crystal	space group	method	cell volume per atom [Å^3/atom]
B1 Se1	R3̄m	r2SCAN+D3(BJ)	16
BeAu2SnS4	I-4	r²SCAN	21